Formula	Space group	Case	Method	Remark	Result
Mo3Si (trimolybdenum silicide)	Pm-3n, No. 223	interstitial Co diffusion	DFT (r2SCAN)	-	QTAIM charge of Co in the ground-state configuration -0.84 e; magnetic moment of Co in the lowest-energy state 0 Bohr magnetons; defect relaxation volume in the ground state 16.2 Å³; minimum Co-Mo distance in the ground state 2.17 Å; minimum Co-Si distance in the ground state 2.24 Å
β-silicon nitride	-	Al-Ti pair (Al_Si–Ti_Si), charge -1, atom: Ti with 4 N at 1.83 to 1.90 Å, part of the defect	DFT (r2SCAN)	-	ground-state Bader charge of Ti 2.03 e
unmodified platinum (111)	-	ordered monolayer of the carboxylic acid C12H24O2 (R-COOH → RCOO* + ½ H2, R = undecyl), 3.75 molecules per nm², 1 per cell	BEEF-vdW on rev-vdW-DF2 geometries	this kind of calculation missed its lab check; such changes were mostly too negative	overlayer-induced change in work function ΔW -1.73 eV
clean monoclinic HfO2(001) slab	-	O atom (bonded to H and O, and to Hf of the surface) of intact adsorbed H2O2, coverage 0.95 per nm²	r²SCAN ΔSCF on r²SCAN+rVV10 geometries	its lab check passed, but had no case like this; the surface is metastable, as it has a lower form; at best metastable, as a reacted form is lower; a bond of the surface opens; less sure, as electrons probably drifted into a level that the hole pulls down	binding energy Eb of the oxygen 1s level with respect to the vacuum level of the surface without adsorbates (calibrated to one measured line) 541.15 eV; O 1s binding energy shift relative to the substrate peak 5.10 eV; final-state (screening) contribution to the O 1s binding energy shift from the substrate line 1.35 eV
wurtzite zinc oxide	P6_3mc, No. 186	Ag-vacancy pair (Ag_Zn–V_Zn), charge 0, spin 1/2, about Cs symmetry, nucleus: Zn with 4 O at 1.94 to 2.01 Å, 2.01 Å from the atom with the most spin	PBEsol on HSE06 geometries	not a gapped ground state in this method; the isotropic part lacks core polarization	⁶⁷Zn isotropic hyperfine interaction A_iso -12.9 MHz; ⁶⁷Zn dipolar hyperfine coupling T (A∥ = a_iso + 2T) -1.66 MHz
Sr- and W-codoped o-HfO2 (Pca2₁), Sr at 6.25% and W at 6.25% of the cation sublattice	-	stress-free, one quasi-random Hf28Sr2W2O64 cell, uniform polarization reversal through the tetragonal structure	DFT-PBEsol	the same calculation in r2SCAN+rVV10 missed its lab check; real films switch at far lower fields	theoretical intrinsic coercivity from the steepest slope of the polarization-reversal path, forward 8.6 MV/cm; theoretical intrinsic coercivity from the steepest slope of the polarization-reversal path, backward 10.6 MV/cm
wurtzite gallium nitride	-	Si-Zn pair (Si_Ga–Zn_Ga), charge 0, C1 symmetry, local vibrational mode: the 2nd highest of 8, mainly a stretch of N-Si	HSE06 at r²SCAN's lattice	may lie within the host's longitudinal optical band	harm. freq. 776 cm-1
Cl-capped (001) face of silicon with 2×1 periodicity	-	band of the symmetric Si-Cl stretch of Cl bonded to Si (mixed with the Ge-Si stretch of Si bonded to three Cl and Ge; one mode per cell) at the reacting site after the step SiCl2(g) + Cl* → SiCl3* (at a surface Ge atom next to Si), 2.4 nm² cell	r²SCAN+rVV10	not checked against measurements; the product may have lower forms	IR band intensity per simulation cell (electric field along the surface normal) 20 km/mol